First-principles data

α-quartz SiO2 (space group P3221), C on O's site next to interstitial Cu, net spin 2 μB at charge +1 and 1 μB at charge 0
functional: DFT-HSE06
remark: the spin is unsure
mass-weighted structural difference ΔQ = (Σ mi ΔR_i²)^½ between charge states +1 and 0: 8.53 amu^½ Å
ΔR_max between charge states +1 and 0: 0.99 Å

diamond cubic Si (space group Fd-3m), Au on Si's site next to Bi on Si's site, net spin 0 μB at charge 0 and 1 μB at charge -1
functional: DD-r²SCAN
remark: the spin is unsure
mass-weighted structural difference ΔQ = (Σ mi ΔR_i²)^½ between charge states 0 and -1: 2.15 amu^½ Å
ΔR_max between charge states 0 and -1: 0.09 Å